[r2SCAN+SOC] PdTeI (space group P42/mmc), Se substituting for Te, 1 in 8 (remark: doubtful: it includes the strain energy of another functional's geometry): substitution energy = 0.13 eV
[MEAM (force field)] FeCo3Ni2(100) (space group C2/m), film thickness 10.4 Å: surface energy = 2.02 J m⁻²
[rVV10] ordered Hf0.4Zr0.6S1.4Se0.6 (space group Cm), 2D sheet, thickness of 2 layers (remark: doubtful): CBM effective mass = 0.49 mₑ
[r2SCAN+D4] SbS2, Se-on-S substitution (next to 1 Sb) in a sheet, 1 in every 20 substituted: substitution energy = 0.21 eV
[mBEEF] KTlCl2 (space group P4/mmm), Sr-on-K substitution, 1 in every 8 substituted: calculated largest gap near EF = 2.933 eV, calculated occupied-unoccupied gap = 0.000 eV
[HSE06 hybrid DFT] ordered MgS0.5Te0.5 (space group R3m), neutral interstitial S, 64 atoms per supercell: calculated largest gap near EF = 2.404 eV, calculated occupied-unoccupied gap = 2.404 eV
[r2SCAN meta-GGA] InGaSb2 (space group Pm), neutral Sb vacancy (site 2 of 6), 24-atom cell, from the pure elements: formation energy E_f = 2.37 eV
[DFT (PBEsol)] ZrTi3CrC5 (space group R3m), neutral vacancy on the C sublattice (site 1 of 5), 40 atoms per supercell (remark: doubtful: the cells may differ in a second way, such as a distortion that only some of them made, so their differences needn't come from the stated change): average DOS within approximately ±0.4 eV of the Fermi level = 0.363 states/eV per atom
[DFT (PBEsol)] MnNi5 (space group P-62m): calculated band gap = 0.00 eV
[HSEsol] AgBrCl, neutral vacancy on the Br sublattice in a sheet, 36 atoms per supercell (remark: doubtful: the run may have ended in a false, metastable or unconverged electronic or spin state): vacuum work function = 7.00 eV
[r2SCAN meta-GGA] Cs2TeOF4 (space group Cmcm), neutral vacancy on the Cs sublattice (12-fold site), 32 atoms per supercell: net spin magnetisation per cell = 1 μB, largest local spin magnetic moment μ_spin = 0.127 μB
[r2SCAN+rVV10] YCuSnS3 (space group Ama2), Cd-on-Cu substitution, 1 in every 6 substituted (remark: doubtful: it includes the strain energy of another functional's geometry): substitution energy = 1.37 eV